crystal; case; functional; remark; net N atom uptake per ALD cycle at 100 °C [atoms/nm²]; net Ti atom uptake per ALD cycle at 100 °C [atoms/nm²]; net N atom uptake per ALD cycle at 200 °C [atoms/nm²]; net Ti atom uptake per ALD cycle at 200 °C [atoms/nm²]; net N atom uptake per ALD cycle at 400 °C [atoms/nm²]; net Ti atom uptake per ALD cycle at 400 °C [atoms/nm²]
thermal ALD of TiN on N/Ti-terminated TiN(100) from Ti(N(CH3)2)2Cl2, then (CH3)3CNH2; doses: 10 Pa for 2 s then 100 Pa for 10 s, with 5 s purges; a mean-field microkinetic model on rev-vdW-DF2 (worse than guessing on published processes); "this model missed its lab check; the model lacks some of a nitride's states, so a lack of growth may be false; growth from the precursor alone may be false; the model has no sink for the precursor's carbon, so any that stays limits growth; no growth of TiN; that may be false, as this functional puts deposition too far uphill"; 0.00; 0.00; 0.00; 0.00; 0.00; 0.048